Simulation summary

A Zn atom (bonded to 4 O; 2.48 Å from the defect) at an O vacancy (charge 0; the missing O was bonded to 1 In, 1 Ga and 1 Zn; nearest metals Ga at 1.4 Å, In at 1.8 Å, Zn at 2.5 Å, In at 3.5 Å and In at 3.5 Å) in amorphous mixed oxide of indium, gallium and zinc in the atomic proportions 1:1:4 was studied in HSE06 on r²SCAN geometries (remark: such values missed their lab check; a learned potential made the glass), where its quadrupole coupling C_Q of ⁶⁷Zn equals 19.8 MHz.
a single GeS sheet adopting the SnS crystal structure (+2% armchair strain, transverse lattice parameter fixed, optimized from a polar starting geometry) was studied in r²SCAN+rVV10 (remark: not checked against measurements), where its 2D stress along the armchair axis (positive if tensile) equals 0.36 N/m and its 2D stress along the zigzag axis (positive if tensile) equals 0.35 N/m.
The reaction AcOH → OAc* + H* (by O-H scission; AcOH = acetic acid) on amorphous WO3 with 4.1 OH per nm² (a model of tungsten's native oxide) (1.46 nm² cell) was studied in optB88-vdW//r²SCAN+rVV10 (remark: r2SCAN+rVV10 missed its lab check on barriers; a higher saddle may lie on the way; an unconfirmed saddle; one patch of a glass that a learned potential made), where its activation barrier (from the adsorbed state) equals 0.85 eV and its transition-state energy (relative to the separated reactants) equals -0.34 eV.
PCl3 adsorbed on fluorinated monoclinic HfO2(-111), with 18.3 F per nm² (coverage 0.76 per nm², intact) was studied in r²SCAN+rVV10 (remark: the surface is metastable, as it has a lower form), where its shortest bond from adsorbate P to surface Hf equals 3.28 Å and its largest change in P-Cl bond length on adsorption equals -0.028 Å.
One Ar atom in vitreous Al2O3 (lowest-energy interstitial site of one cell, centre 2.51 Å from the nearest pristine host atom, shortest contact with the host Ar···O 2.69 Å, static configuration) was studied in r²SCAN+rVV10 (remark: a learned potential made the glass), where its Bader charge of Ar equals -0.04 e, its largest displacement of an atom of the glass equals 0.22 Å and its strain energy of the glass equals 0.17 eV.
dissociative ionization of gaseous (CF3CO)2O by electron impact to give CF3CO2 + CF3CO⁺ + 2 e⁻ (parent molecule: trifluoroacetic anhydride) was studied in ωB97M-V//ωB97X-D3(BJ), where its thermochemical threshold energy at 0 K equals 12.48 eV.
Within HISS, a Ga vacancy near the interface of amorphous Al2O3 on amorphous InGaZnO4 (0.4 Å into the amorphous InGaZnO4 from interface 1) (remark: one site in one model; shallow levels aren't counted; the defect moves or rebonds away from this site; includes a wider rearrangement of the stack) is found to have a stable charge with the Fermi level at the VBM of amorphous InGaZnO4 of 3 e and a stable charge with the Fermi level at the CBM of amorphous InGaZnO4 of -3 e.
Within PBE0-D3(BJ), the gas-phase reaction BH2(OEt) → BH + EtOH is found to have a magnitude of the transition state's imaginary frequency of 1210 cm-1, a B-H distance in the transition state (breaking bond) of 1.580 Å, a B-O distance in the transition state (breaking bond) of 1.505 Å and a O-H distance in the transition state (forming bond) of 1.056 Å.
The reaction Ru(chd)(CO)3 → Ru(chd)(CO)2* + CO (Ru(chd)(CO)3 = tricarbonyl(1,3-cyclohexadiene)ruthenium) on O-terminated TiN(111) with 1 ML O on the sites of the next N layer and H on 1/3 of the O atoms (0.93 nm² supercell) was studied in optB88-vdW//r²SCAN+rVV10 (remark: r2SCAN+rVV10 missed its lab check on barriers), where its activation barrier (from the adsorbed state) equals 1.57 eV and its transition-state energy (relative to the separated reactants) equals 0.61 eV.
the surface reaction CH3CH2C(O)CCCHCHC_ads → CH3CH2C(C)O_ads + CCHCHC_ads over Mo(321) was studied in rev-vdW-DF2 (remark: this method missed its lab check), where its activation barrier from the adsorbed reactant equals 0.89 eV.
Within ωB97M-V//ωB97X-D3(BJ), the gas-phase dissociation GeH3Ph⁺ → GeH3 + Ph⁺ (remark: not checked against measurements) is found to have a dissociation energy at 0 K of 2.89 eV.
Within rev-vdW-DF2//r²SCAN+rVV10, an inhibitor layer of butanal (bound by butanal + H* → C4H9O*) on β-Si3N4(0001) slab carrying 6.0 OH and 6.0 NH surface groups per nm² (1.50 nm² supercell) (remark: r2SCAN+rVV10 missed its lab check on layers' densities and losses; the slab has a lower form; this layer may not form) is found to have a saturation coverage (until sites run out or further molecules gain over 0.5 eV less than the first) of 6.0 molecules per nm².
An O atom (bonded to 3 In and 1 Zn; 2.73 Å from the defect) at an O vacancy holding one H (charge +1; as H on metal; the missing O was bonded to 1 In, 1 Ga and 1 Zn; nearest metals Ga at 1.8 Å, Zn at 1.9 Å, In at 2.2 Å, In at 3.5 Å and Ga at 3.5 Å) in amorphous In-Ga-Zn oxide (In:Ga:Zn = 2:1:2) was studied in LAK on r²SCAN geometries (remark: such values missed their lab check; a learned potential made the glass; the sign means little, as η is near 1), where its quadrupole coupling C_Q of ¹⁷O equals -1.95 MHz.
Within r2SCAN, CsCl-type RuAl(110) with 8.0 N atoms per nm², deposited at random and annealed (mean of 2 samples, 101 Å² surface cell) is found to have a mean Al-N bond length between added atoms and the substrate of 1.86 Å and a mean Ru-N bond length between added atoms and the substrate of 2.03 Å.
a Si dangling bond (backed by three Si) near the interface of HfO2/SiO2 on Si(001) (0.6 Å into the Si from interface 4, the lower (001) face of Si against SiO2, total charge 0, reaction: Si-H + H2O → Si-OH + H2) was studied in HSE06 + transition-state theory with a kT/h prefactor (remark: one path at one site in one model; an end point may not be fully relaxed; more than one step, with one saddle converged; the products have a lower arrangement; not checked against measurements), where its log10 of the zero-point-corrected reverse rate per second (at 125 °C) equals -8.7 and its log10 of the zero-point-corrected reverse rate per second (at 400 °C) equals 0.4.
a single Cu adatom on Cu(111) with a quarter monolayer of I was studied in r²SCAN+rVV10 (remark: the added element's arrangement is assumed), where its distance to the nearest Cu atom (at its lowest site) equals 2.49 Å, its height above the clean surface's outermost atom (at its lowest site) equals -0.26 Å, its Bader charge (at its lowest site) equals 0.32 e and its magnitude of its Hirshfeld spin moment (at its lowest site) equals 0.00 μB.